PBE+D3(BJ) run on orthorhombic barium diiodide (Pnma) finished: energy difference ΔE with respect to the P-62m phase = -1.62 meV/atom
WC run on TaN (tantalum(III) nitride) (P6_3/mmc) (remark: doubtful: it includes the strain energy of another functional's geometry) finished: energy difference ΔE with respect to the P-62m phase = 224.6 meV/atom